crystal & space group & case & method & result \\
\hline
cubic MnFeNiAl & No. 216 & - & revPBE & highest spin moment of any atom 2.682 μB \\
1T-hafnium(IV) selenide & - & ε_biax = +1% in the (0001) plane & LDA & total energy per atom referenced to zero strain 2.196 meV/atom; average in-plane stress (tensile positive) 1.479 GPa \\
hexagonal HfMoN2 & No. 187 & +0.75% [11-20]/[0001] shear strain & r2SCAN & density of states within about 0.2 eV of the Fermi energy 0.242 states/eV per atom; average electron speed at the Fermi level 2.394 10⁵ m/s \\
orthorhombic Ta2ReMoP4 & No. 25 & - & r2SCAN & crystal density 10.67 g/cm^3; ⟨d_NN⟩ 2.466 Å; lattice parameter a 3.271 Å; lattice constant b 6.458 Å; c lattice constant 5.656 Å; average of the 6 shortest interatomic distances from the Re site 2.451 Å \\